Compound	Symmetry	Case	Functional	Remark	Result
Sr2LiAgIn4Sn2	Amm2	1 + 1 superlattice	GGA-PBEsol	-	near-Fermi-level density of states (DOS, window half-width ≈ 0.4 eV) 0.251 states/eV per atom
AlGaN2	P3m1	2 + 2 superlattice	r²SCAN	-	volume per atom 11 Å³/atom
MoWCr10	#51	2/2 SL	BEEF-vdW	-	near-Fermi-level density of states (DOS, window half-width ≈ 0.4 eV) 0.789 states/eV per atom
Au4In4SnBi	#156	1/1 SL	r²SCAN	doubtful: differences from other cells or methods may come from unequal k-meshes, smearings or other settings	near-Fermi-level density of states (DOS, window half-width ≈ 0.4 eV) 0.418 states/eV per atom
MoCo3Pt4	I4/mmm	-	GGA-PBEsol	-	near-Fermi-level density of states (DOS, window half-width ≈ 0.4 eV) 1.194 states/eV per atom; spin polarisation of the electronic states near the Fermi level -34.50 %; maximum atom-resolved spin moment 1.808 μB
Sr2SiGeO6	#123	1/1 SL	RPA@r²SCAN	-	formation energy -2.8 eV atom⁻¹
ZrTl6	#225	-	GGA-PBEsol	-	volume per atom 27 Å³/atom
WB2	#166	-	WC	-	near-Fermi-level density of states (DOS, window half-width ≈ 0.4 eV) 0.279 states/eV per atom